gallium mononitride, Cd–Mn complex (Cd_Ga–Mn_Ga), charge +1, spin 1, about Cs symmetry, nucleus: Ga with 4 N at 1.92 to 2.01 Å, 3.22 Å from the atom with the most spin, mean of 2 alike by r2SCAN on HSE06 geometries (remark: the isotropic part lacks core polarization; in a test radical the isotropic part was over 25% off the all-electron value) -> isotropic ⁶⁹Ga hyperfine coupling a 28.5 MHz, axial ⁶⁹Ga hyperfine coupling b (A∥ = a + 2b) 2.40 MHz
gallium monophosphide, Ga on the P site (Ga_P), charge +1, spin 3/2, about Td symmetry, nucleus: Ga with 3 P at 2.34 Å and 1 Ga at 2.54 Å, 2.54 Å from the atom with the most spin, mean of 4 alike by r2SCAN on HSE06 geometries (remark: the ground state is unsure; the isotropic part lacks core polarization; in a test radical the isotropic part was over 25% off the all-electron value) -> isotropic ⁶⁹Ga hyperfine coupling a 59.1 MHz, axial ⁶⁹Ga hyperfine coupling b (A∥ = a + 2b) 23.0 MHz